Crystal & Symmetry & Theory & Result \\
\hline
C12H14Cu3I3N4S & P-1 & r2SCAN+rVV10 & average volume per atom 13 Å³ per atom \\
CaScNi$_{2}$Ga & Imm2, No. 44 & DFT-r2SCAN & ε″ (interband, 3 eV) 11; ε″ (interband, 5 eV) 5.3 \\
RhPd$_{3}$Cu$_{12}$ & P4/mmm, No. 123 & DFT-r2SCAN & ε″ (interband, 0.5 eV) 42; ε″ (interband, 0.75 eV) 25; ε″ (interband, 1 eV) 23; ε″ (interband, 1.25 eV) 23; ε″ (interband, 1.5 eV) 23; ε″ (interband, 2 eV) 17 \\
KEu$_{2}$CuS$_{6}$ & Fddd, No. 70 & DFT-r2SCAN & bulk modulus B$_{0}$ 26 GPa \\
Ba$_{4}$TiP$_{4}$ & P$\bar{4}$3n, No. 218 & r2SCAN+rVV10 & average electron effective mass 1.40 m0 \\
PdAgAuSn$_{2}$ & P4/nmm, No. 129 & DFT-r2SCAN & N(E$_{F}$) 0.34 per eV per atom \\
Li2Cd2SbP & R3m & DFT-r2SCAN & electron effective mass m$_{n}$* (density of states) 0.069 m0; conduction-band effective DOS at 300 K 4.6e+17 per cm³; energy difference between the first and second conduction bands 1.63 eV; m$_{h}$ 0.29 m0; DOS effective mass m*$_{DOS}$ (holes) 0.73 m0; N$_{V}$ (300 K) 1.6e+19 per cm³ \\
beta-NaGaO$_{2}$ & - & DFT-HSE06 & computed minimum direct band gap 4.66 eV; computed E$_{gap}$ with SO coupling 4.66 eV \\